Calculated properties

alpha-trisilicon tetranitride, gold replacing silicon, at the 6c position, 4 × N at ⟨d⟩ = 1.74 Å, Δμ = 0 for every species exchanged, relative to its elemental phase / r2SCAN with HSE06 band edges (remark: not checked against measurements) / defect formation enthalpy with the Fermi energy at midgap 8.99 eV / thermodynamically stable charge state at E_F = E_VBM + E_g/2 -2 e
V_O–2F complex near the interface of a-Al2O3 on a-InGaZnO4, distance from interface 2 into the amorphous Al2O3: 0.4 Å / HISS (remark: one site in one model; shallow levels aren't counted; includes a wider rearrangement of the stack) / charge state stable throughout the band gap of amorphous InGaZnO4 0.00 e
Ca2Ir2Si (C2/c), r2SCAN structure, axes b < c < a / PBEsol + Boltzmann transport with a constant mean free path (remark: the same calculation in r2SCAN missed its lab check; so anisotropic that a polycrystal's value can lie far from the mean) / direction-averaged ordinary low-field Hall coefficient R_H at 295 K (negative for electrons) 5.23 ×10⁻¹⁰ m³/C
tetragonal P42/nmc Hf0.25Zr0.75O2 with Ca substituting 3.12% of the cation sites and charge-compensating vacancies on 1.56% of the O sites, fully relaxed, single Zr24Hf7CaO63 SQS / r2SCAN+rVV10 (remark: not checked against measurements) / calculated energy band gap (counting any defect levels) 4.40 eV
interstitial H near the interface of Al2O3 on Si(001), 1.5 Å into the amorphous Al2O3 from interface 2, the lower (001) face of Si against Al2O3, bonded to 1 O at charge +1, bonded to 1 Si at charge -1, Fermi level at the VBM of Si, against H2 molecules / DFT-r2SCAN (remark: one site in one model; its depth differs with its charge; not checked against measurements) / E_form(q = -1) 0.99 eV
(O2)_i in amorphous In–Ga–Zn–O (In:Ga:Zn = 1:1:2), at a void-edge site hosting molecular O2 (S = 1) at q = 0, neither O coordinated to a metal / HISS (remark: a learned potential made the glass; not checked against measurements, and a related check on crystals missed; one site in one model) / effective U parameter (correlation energy) 0.58 eV
InGaZnO4 (amorphous, quench rate = 3 K/ps), Ga atom (bonded to 5 O; 3.72 Å from the defect) at interstitial H (charge +1; as a hydroxyl; nearest metals Zn at 2.4 Å, Zn at 2.4 Å, In at 2.5 Å, Ga at 2.6 Å and Ga at 2.9 Å) / DFT-r2SCAN (remark: such values missed their lab check; a learned potential made the glass; includes a lasting rearrangement of the glass) / ⁷¹Ga quadrupolar coupling constant C_Q -7.4 MHz / asymmetry parameter η of the electric field gradient tensor 0.62
gas-phase reaction TiCl3(OtBu) → TiCl3 + OtBu / CCSD(T)//PBE0-D3(BJ) (remark: not checked against measurements) / bond-breaking enthalpy at 298 K 428.7 kJ mol⁻¹